Calculated properties

crystal, space group, method, electron band mass [m_0]
AlCuHg₂S₄, I-42m, r²SCAN, 0.11